LiLuS2 (R-3m), -3% biaxial strain in the (0001) plane / r²SCAN / hole effective mass (harmonic mean over directions): 0.534 m₀ / strain energy: 17.52 meV/atom / mean biaxial stress (tension positive): -5.046 GPa
Mo4MnGaSe8 (F-43m), (111)-plane biaxial strain: -3%, cell clamped out of plane / HSE / maximum site-projected spin moment: 3.401 μB
V5CrRu4 (P4/mmm) / r2SCAN+rVV10 / density of states within about 0.2 eV of the Fermi energy: 1.096 states/eV per atom
LaPt2Al2 (P4/nmm) / r²SCAN / average volume per atom: 19.5 Å^3/atom
TiRu2MoN4 (P-3m1) / SCAN / density of states within about 0.2 eV of the Fermi energy: 0.820 states/eV per atom
Pd8SbP2 (C2/m) / LDA (remark: doubtful: it includes the strain energy of another functional's geometry) / E_f: -0.48 eV/atom
ordered In0.25Ga0.75N (R3m), shear strain of +4.5% between the [0001] and [1-100] directions / r²SCAN / conduction-band effective mass: 0.12 m₀
TiPtPb (F-43m), same cell size and shape as HfPtPb / LDA / polycrystalline Poisson's ratio ν (Hill average): 0.321 / longitudinal sound velocity vl (polycrystalline): 3.694 km/s / speed of sound (shear waves, polycrystal): 1.895 km/s / elastic-constant Debye temperature TD: 228.2 K
Mg2ScSbO6 (R3) / GGA-PBEsol / single-crystal elastic constant C13: 101.8 GPa / single-crystal elastic constant C33: 266.7 GPa / single-crystal elastic constant C44: 97.10 GPa / polycrystalline Poisson's ratio ν (Hill average): 0.266 / longitudinal sound velocity vl (polycrystalline): 7.851 km/s / speed of sound (shear waves, polycrystal): 4.430 km/s
Cd2InSbO6 (R3), +0.75% uniaxial strain along [0001] / HSE / conduction-band effective mass: 0.21 m₀
FeCo4Pt6Cu (Pmm2) / r²SCAN (remark: doubtful: it includes the strain energy of another functional's geometry) / E_f: -0.18 eV/atom
LuRu2GaC (Cmcm) / PET-OMat-S (machine-learned potential) / modulus of rigidity (Hill average): 71.63 GPa / VRH Young's modulus: 185.9 GPa / polycrystalline Poisson's ratio ν (Hill average): 0.297 / longitudinal sound velocity vl (polycrystalline): 4.947 km/s / speed of sound (shear waves, polycrystal): 2.656 km/s / elastic-constant Debye temperature TD: 358.0 K